| formula | space group | case | method | remark | result |
|---|---|---|---|---|---|
| 4H-silicon carbide | #186 | point defect $\mathrm{In_{C}}$, Wyckoff 2b site, 4-fold coordinated by Si, mean neighbour distance 1.88 Å | DD-RSH-CAM | this method missed its lab check | transition level above valence band (+4/+3) 0.38 eV; transition level below conduction band (+4/+3) 2.96 eV; transition level above valence band (+3/+2) 0.62 eV; transition level below conduction band (+3/+2) 2.72 eV; transition level above valence band (+2/+1) 1.17 eV; transition level below conduction band (+2/+1) 2.17 eV |
| monoclinic zirconium dioxide | #14 | point defect $\mathrm{S_{O}}$, Wyckoff position 4e, coordinated by 3 Zr and 1 O at an average distance of 2.21 Å | r2SCAN with HSE06 band edges | a charge may not be stable; the host's gap may be too narrow; the carriers probably lie mostly on the host's atoms | transition level above valence band (0/-2) 5.16 eV; transition level below conduction band (0/-2) 0.05 eV |
| α-aluminum oxide | #167 | point defect $\mathrm{Br_{O}}$, net magnetization 1 μB (q = +4), 2 μB (q = +3), metastable geometry for q = +3 | HISS | it has rearranged away from the named sites; one charge is never the lowest (negative U); the spin is unsure; an unsure charge correction; this method missed its lab check | transition level above valence band (+4/+3) 2.05 eV; transition level below conduction band (+4/+3) 7.40 eV |
| F adsorbed on free-standing monolayer 1T-SnS$_2$ | - | - | dielectric-dependent range-separated hybrid r2SCAN | the same atoms are lower as another defect; one charge is never the lowest in HSE06 (negative U); such values missed their lab check | transition level above valence band (+1/0) 1.91 eV; transition level below conduction band (+1/0) 1.67 eV; transition level relative to the vacuum level (+1/0) -6.12 eV; transition level above valence band (0/-1) 1.88 eV; transition level below conduction band (0/-1) 1.70 eV; transition level relative to the vacuum level (0/-1) -6.14 eV |